* O-deficient site (V_O) with added H close to the a-ZrO2/a-Al2O3 interface, depth in a-Al2O3 = 5.2 Å, relative to interface 1: TASK (remark: one site in one model; one charge is only metastable; the passivant doesn't stay bonded at the defect; a nearby site is lower; a lower state of another sort isn't counted; includes a wider rearrangement of the stack; its depth differs with its charge; the same calculation in HSE06 missed its lab check) transition level above valence band of amorphous ZrO2 (+3/+2) 4.72 eV
* interstitial O near the interface of amorphous ZrO2 on amorphous SiO2, 0.6 Å into the amorphous ZrO2 from interface 1, bonded to 2 O at charge +2, bonded to 2 Si + 1 Zr at charge -2: TASK (remark: one site in one model; includes a wider rearrangement of the stack; the defect moves or rebonds away from this site; not converged with the cell's size; an unsure charge correction; its depth differs with its charge; the same calculation in HSE06 missed its lab check) transition level above valence band of amorphous ZrO2 (+1/-2) 0.79 eV